Calculated properties

Task: estimate the HSE06-D3(BJ)//r²SCAN+rVV10 result for the reaction MoF5* + H2 → MoHF4* + HF on amorphous Si3N4 substrate (NH2 density 4.3/nm², NH density 4.3/nm²) after HF-eliminating chemisorption of the MoF6 precursor on N-H* to give N-MoF5* (1.16 nm² surface unit cell) (remark: not checked against measurements; its edge-sharing tetrahedra may be unusually reactive; one patch of a glass that a learned potential made; the precursor's own reaction is doubtful; the saddle may be that of another motion; the slab has a lower form).
Answer: activation barrier from the adsorbed state 0.98 eV and ETS − E(separated reactants) 0.88 eV